According to DFT (PBEsol), intermetallic MnFe2 [C2/m] (remark: doubtful) has a near-Fermi-level density of states (DOS, window half-width ≈ 0.4 eV) of 1.193 states/eV per atom and a maximum atom-resolved spin moment of 1.422 Bohr magnetons.
At the r2SCAN meta-GGA level, TiWTaC3 [C2/m] shows a near-Fermi-level density of states (DOS, window half-width ≈ 0.4 eV) of 0.338 states/eV per atom.
According to DFT-LDA, the hafnium zirconium titanium nitride Hf2Zr2Ti3N7 [R3m] ((0001) biaxial strain, ε_∥ = +1.5%, ε_⊥ = 0) has a near-Fermi-level density of states (DOS, window half-width ≈ 0.4 eV) of 0.359 states/eV per atom and a mean in-plane stress (negative in compression) of 9.480 GPa.
At the DFT (PBEsol) level, the iron nickel boride FeNiB2 [I41md] shows a near-Fermi-level density of states (DOS, window half-width ≈ 0.4 eV) of 0.507 states/eV per atom, an electron spin polarization in an energy window around E_F of -40.92 %, a maximum atom-resolved spin moment of 0.835 Bohr magnetons and a configurational energy (I-4m2 ordering taken as zero) of -7.516 meV/atom.
According to r2SCAN meta-GGA, the hafnium ruthenium vanadium sulfide HfRuV2S8 [P2/m] has a near-Fermi-level density of states (DOS, window half-width ≈ 0.4 eV) of 0.575 states/eV per atom.
At the DFT-LDA level, tritungsten carbide (W3C) [Pnma] shows a near-Fermi-level density of states (DOS, window half-width ≈ 0.4 eV) of 0.432 states/eV per atom.
According to DFT (PBEsol), the hafnium titanium niobium nitride HfTiNbN3 [P-3m1] (-1.5% uniaxial deformation along [0001]) has a near-Fermi-level density of states (DOS, window half-width ≈ 0.4 eV) of 0.393 states/eV per atom, a strain energy of 2.146 meV/atom and a uniaxial stress (+ tensile, − compressive) of -4.513 GPa.
At the r2SCAN+rVV10 level, ordered TaW1.5Mo0.5N3 [P3m1] ((11-20) biaxial strain, ε_∥ = +3%, ε_⊥ = 0) shows a near-Fermi-level density of states (DOS, window half-width ≈ 0.4 eV) of 0.641 states/eV per atom.
According to DFT (PBE), the hafnium tin selenide HfSn3Se8 [P-4m2] (remark: doubtful: the average over energy may be far from the value at the Fermi level itself, and can even change the other way) has a near-Fermi-level density of states (DOS, window half-width ≈ 0.4 eV) of 0.255 states/eV per atom.
According to DFT (PBEsol), Cu3Au2Ag3Sn4 [P2/m] has a near-Fermi-level density of states (DOS, window half-width ≈ 0.4 eV) of 0.360 states/eV per atom.
According to DFT (PBEsol), normal spinel copper(II) gallate has a near-Fermi-level density of states (DOS, window half-width ≈ 0.4 eV) of 0.486 states/eV per atom, an electron spin polarization in an energy window around E_F of -70.14 %, a G_VRH of 45.92 GPa, a VRH Young's modulus of 127.2 GPa, a single-crystal elastic constant C11 of 214.7 GPa and a single-crystal elastic constant C12 of 168.1 GPa.
At the r2SCAN meta-GGA level, titanium aluminum carbide 312 (Ti3AlC2) [P63/mmc] shows a near-Fermi-level density of states (DOS, window half-width ≈ 0.4 eV) of 0.298 states/eV per atom.
At the WC level, the chromium hafnium zirconium nitride Cr3Hf2ZrN6 [Amm2] (at a pressure of 8 GPa) shows a near-Fermi-level density of states (DOS, window half-width ≈ 0.4 eV) of 0.306 states/eV per atom, an electron spin polarization in an energy window around E_F of 2.27 % and a maximum atom-resolved spin moment of 2.585 Bohr magnetons.
At the DFT (PBEsol) level, the chromium zirconium molybdenum nitride Cr4ZrMo3N8 [Cm] shows a near-Fermi-level density of states (DOS, window half-width ≈ 0.4 eV) of 0.548 states/eV per atom.
At the DFT (PBEsol) level, intermetallic Mn2AuZn [P4/mmm] (+2.25% shear, axes [001] and [110]) shows a near-Fermi-level density of states (DOS, window half-width ≈ 0.4 eV) of 0.610 states/eV per atom, a maximum atom-resolved spin moment of 3.488 Bohr magnetons, a strain energy of 1.970 meV/atom and a shear stress of 1.953 GPa.
According to WC, the titanium tantalum vanadium carbide Ti4Ta3VC8 [C2/m] (remark: doubtful: the average over energy may be far from the value at the Fermi level itself, and can even change the other way) has a near-Fermi-level density of states (DOS, window half-width ≈ 0.4 eV) of 0.347 states/eV per atom.
According to r2SCAN+D3(BJ)+SOC, Ta2WSi3C6 [P3m1] has a near-Fermi-level density of states (DOS, window half-width ≈ 0.4 eV) of 0.312 states/eV per atom.
According to DFT (PBEsol), the hafnium vanadium carbide HfV4C3 [P63/mmc] (-2% uniaxial deformation along [0001]) has a near-Fermi-level density of states (DOS, window half-width ≈ 0.4 eV) of 0.701 states/eV per atom, a strain energy of 4.616 meV/atom and a uniaxial stress (+ tensile, − compressive) of -6.605 GPa.
At the revPBE level, CrTiCN [Cm] (+3.6% uniaxial strain along [010]) shows a near-Fermi-level density of states (DOS, window half-width ≈ 0.4 eV) of 0.254 states/eV per atom and a maximum atom-resolved spin moment of 1.941 Bohr magnetons.
According to DFT (PBE), the vanadium niobium molybdenum oxide V2NbMoO8 [Cmmm] (+2% (100) biaxial strain) has a near-Fermi-level density of states (DOS, window half-width ≈ 0.4 eV) of 0.525 states/eV per atom, an electron spin polarization in an energy window around E_F of 69.30 %, a maximum atom-resolved spin moment of 1.525 Bohr magnetons, a strain energy of 11.11 meV/atom and a mean in-plane stress (negative in compression) of 8.031 GPa.
At the DFT (PBE) level, manganese diboride (MnB2) [P6/mmm] ((0001) biaxial strain, ε_∥ = +1.6%, ε_⊥ = 0) shows a near-Fermi-level density of states (DOS, window half-width ≈ 0.4 eV) of 0.245 states/eV per atom and a maximum atom-resolved spin moment of 2.318 Bohr magnetons. As measured, unstrained MnB2 (P6/mmm) has an ordered moment of 2.6 μB (for Mn, 77 K).
According to revPBE, Ti2HfCN2 [P3m1] has a near-Fermi-level density of states (DOS, window half-width ≈ 0.4 eV) of 0.341 states/eV per atom.
At the DFT (PBEsol) level, Si2CGe [Cm] (+2.4% uniaxial strain along [100]) shows a near-Fermi-level density of states (DOS, window half-width ≈ 0.4 eV) of 0.191 states/eV per atom, a strain energy of 4.132 meV/atom and a uniaxial stress (+ tensile, − compressive) of 3.268 GPa.
At the TPSS level, intermetallic Ba4Bi3 [I-43d] (+1.5% (111) biaxial strain) (remark: doubtful) shows a near-Fermi-level density of states (DOS, window half-width ≈ 0.4 eV) of 0.633 states/eV per atom.